formula, space group, method, cell volume per atom [Å³/atom]
SrZnBiH, P3m1, LDA+U, 20.8